Simulation summary

r2SCAN+rVV10 run on clean (-111) face of ZrO2 in the monoclinic phase, surface Zr atom (bonded to 6 O, and to O of the adsorbate; 1.3 Å below the adsorbate-free surface's top heavy atom) beside intact adsorbed CF3COOH, coverage 0.75 per nm² (remark: at best metastable, as a reacted form is lower; a bond of the surface opens) finished: d_min(Zr–O) = 2.03 Å, longest Zr-O bond distance = 2.21 Å, Zr(surface)-O(adsorbate) bond distance = 2.28 Å